Calculated properties

According to rev-vdW-DF2, NO adlayer on the Mo(110) surface (surface cell area 1.12 nm²) has a mean adsorption energy per adsorbate at 0.9 per nm² (negative values mean binding) of -3.82 eV, a mean adsorption energy per adsorbate at 3.6 per nm² (negative values mean binding) of -3.89 eV, a mean adsorption energy per adsorbate at 5.3 per nm² (negative values mean binding) of -3.71 eV, a mean adsorption energy per adsorbate at 7.1 per nm² (negative values mean binding) of -3.46 eV, a mean adsorption energy per adsorbate at 8.9 per nm² (negative values mean binding) of -3.15 eV and a mean adsorption energy per adsorbate at 10.7 per nm² (negative values mean binding) of -2.94 eV. At the r²SCAN+rVV10//rev-vdW-DF2 level, an adlayer of AlF on Al-terminated γ-TiAl(110) (1.37 nm² cell) (remark: not checked against measurements; at best metastable in rev-vdW-DF2; the slab's lower magnetic state isn't used) shows a mean adsorption energy per adsorbate at 11.7 per nm² (negative values mean binding) of -2.42 eV.